Simulation summary

formula & space group & theory & result \\
\hline
Tl2Ag2TiSe4 & C222 & r²SCAN+rVV10 & barycentre of the filled part of the Ti 3d band referenced to the valence band edge E_v -2.23 eV; n(Se 4p) per atom summed over filled states 4.6; barycentre of the filled part of the Se 4p band referenced to the valence band edge E_v -2.53 eV \\
K2NaSbSe4 & I-42m & r²SCAN+rVV10 & barycentre of the filled part of the Se 4p band referenced to the valence band edge E_v -1.40 eV \\